Formula, Symmetry, Case, Functional, Remark, Result, measured
TlNb6Se8, P-3, -, DFT-r2SCAN, -, "unscreened plasma frequency ωp from the r²SCAN functional 2.22 eV; 300 K resistivity of 8-nm-wide square nanowires calculated with the r²SCAN functional 95.2 μΩ-cm; electrical resistivity due to phonon scattering at 77 K, calculated with Ziman's formula and the r2SCAN functional 56.82 μΩ-cm; τ_Drude (300 K, r2SCAN) 3.7 fs; temperature coefficient of the phonon-limited resistivity at 300 K in r2SCAN 0.345 % per K; resistivity ratio of the least conductive to the most conductive direction at the r2SCAN level 63.97", -
LuRhO3, Pnma, -, DFT-r2SCAN, -, crystal density 9.79 g/cc; energy above the convex hull of competing phases -32 meV atom⁻¹; cohesion energy 6.07 eV/atom, -
Pu3Al, Pm-3m, -, DFT-r2SCAN, -, net spin moment 4.39 μB/atom, -
BaTmCo4O7, P1, -, r²SCAN+U+rVV10, -, crystal density 6.30 g/cc; energy above the convex hull of competing phases 22 meV atom⁻¹, -
TlBiS2, R-3m, -, DFT-HSE06, -, calculated E_gap 0.93 eV, band gap 0.4 eV
BaCdGa3, I-4m2, (101) surface, DFT-r2SCAN, -, surface energy 0.82 J/m^2, -
K2AuP, Cmcm, -, DFT-r2SCAN, -, ion-clamped dielectric constant (r²SCAN) 6.16, -
KIn5S8, C2/m, -, r²SCAN+rVV10, -, ΔEf -0.90 eV/atom, -
SnTe2, P-3m1, -, r²SCAN+rVV10, -, K0 22 GPa, -
CuIn3P2Se2, P-4m2, "temperature: 300, mass of: Cu, mass: 107.9", "Boltzmann equation in r²SCAN+rVV10, with Cu's mass set to 107.9", -, "off-diagonal share of the phonon thermal conductivity at 300 K from r2SCAN Boltzmann transport with one atomic species assigned a different mass 0.75 %; four-phonon contribution to the total scattering rate of heat-carrying phonons at 300 K with one element's mass modified (BTE, r2SCAN) 20.3 %; phonon mean free path at 50% cumulative lattice thermal conductivity at 300 K (BTE, r2SCAN, one element's mass changed) 161.6 nm; κph,a (300 K, r2SCAN BTE, modified mass for one atomic species) 8.64 W m⁻¹ K⁻¹; b-axis lattice thermal conductivity at 300 K (BTE, r2SCAN) with the atomic mass of one element changed 8.64 W m⁻¹ K⁻¹; r²SCAN Boltzmann transport lattice thermal conductivity κ_lat along c at 300 K with an artificial mass for one element 4.89 W m⁻¹ K⁻¹", -
AlTa3N4, Pm-3m, -, DFT-r2SCAN, -, ΔEf -0.86 eV/atom, -
Th3C2O, Immm, -, isotropic Eliashberg theory in r²SCAN, -, r2SCAN superconducting transition temperature from isotropic Eliashberg theory 3.7 K, -
Ti2FeRu2Rh3B2, Pbam, -, DFT-r2SCAN, the magnetic order is undecided, maximum atomic magnetic moment μ_max 3.39 μB; net magnetization 0.42 T; abs((N_↑ − N_↓)/(N_↑ + N_↓)) at EF 33 %; energy of the lowest non-ferromagnetic order relative to the ferromagnetic state 3 meV per magnetic atom, "Ti2FeRu2Rh3B2 (P4/mbm): saturation moment per atom 0.22 μB (5 K, at 7 T)"
SnV6O12, R-3, -, r²SCAN+U, the magnetic order is undecided, net spin moment 0.53 μB/atom, -
orthorhombic perovskite CdHfO3, -, -, G0W0 with spin-orbit coupling, -, calculated E_gap 4.28 eV, -
Rb2Zn2O3, C2/m, -, DD-r²SCANH with spin-orbit coupling, -, calculated E_gap 4.41 eV, -
Mg4Zr3, R-3m, -, DFT-r2SCAN, -, width of the hyperbolic energy window 0.00 eV; CIELAB chroma 3; lightness index L* 88; red–green coordinate a* 1; b* value 2; lowest plasma energy Ep over electric-field directions 2.06 eV, -
AgCuHgGeTe4, I-4, -, DFT-r2SCAN, -, shear elastic modulus 18 GPa; Young's modulus E 47 GPa, -
CuZn2V2O8, P-1, -, Boltzmann equation in the hybrid HSE06, without scattering by spins, "κL anisotropy (max/min) at 300 K from the HSE06 phonon BTE 1.97; smallest eigenvalue of κ_lat (HSE06, phonon BTE, T = 300 K) 3.62 W m⁻¹ K⁻¹; directionally averaged HSE06 κL at 300 K 5.52 W m⁻¹ K⁻¹", -
In3S4, Fd-3m, -, DFT-r2SCAN, -, shear elastic modulus 12 GPa; Young's modulus E 33 GPa, -
MgGa2SiN4, I-42m, -, DFT-HSE06, -, calculated min. direct gap 4.42 eV, -
Sc3AsTe2, C2/m, -, DFT-PBEsol, -, shear elastic modulus 44 GPa; Young's modulus E 111 GPa, -
CdZn3S4, P-43m, -, DFT-r2SCAN, -, volume 20.9 Å^3/atom, -
TlAgS, Pnma, -, DFT-r2SCAN, -, net spin moment 0.00 μB/atom, -
MgGe2O3, Pnma, -, phonons at Γ and the response to a field (r²SCAN), -, AMSET input static dielectric constant ε0 54.0; polar phonon effective energy ħω_eff 47 meV, -
Hf2AlGe3, Amm2, (104) surface, DFT-r2SCAN, -, surface energy 1.56 J/m^2, -
IrP2, P21/c, -, r²SCAN+U+rVV10, -, volume 15.2 Å^3/atom, -
Ni3O(OH)4, P-3m1, -, HSE06+D3, -, HSE06 maximum zone-center phonon frequency without the non-analytical term correction 3896 cm-1; HSE06 intensity of the strongest IR band as a share of the total IR intensity 50 %; IR intensity of the strongest mode (HSE06) 2387 km/mol per formula unit; HSE06 total integrated infrared absorption intensity per unit volume 51.15 km/mol per Å³; strongest IR-active phonon frequency from the HSE06 hybrid functional 503 cm-1, -
Nd2Co2Al, Immm, -, DFT-r2SCAN, -, volume 20.5 Å^3/atom, -
Sc2GeTe4, C2/m, -, r²SCAN+rVV10, -, crystal density 5.46 g/cc; energy above the convex hull of competing phases 47 meV atom⁻¹; cohesion energy 4.22 eV/atom, -
AgNiF5, C2/c, -, r²SCAN+U, -, "mean free path at which the normalized cumulative κph reaches 0.5 at 300 K in r²SCAN+U BTE calculations 7.3 nm; four-phonon contribution to the total scattering rate of heat-carrying phonons at 300 K (BTE, r2SCAN+U) 25.6 %", -
Ca2Mg2As2O, I4/mmm, -, DFT-r2SCAN, -, electron DOS mass 0.35 m0; hole density-of-states effective mass 1.67 m0; minimum CB to CB+1 separation ΔE_min around the CBM 0.89 eV; effective electron mass mn* in the direction of lowest mass 0.18 m0; largest principal value of the conduction-band effective mass tensor 1.56 m0; energy separation between the CBM and the opposite-spin conduction band edge 0.00 eV, -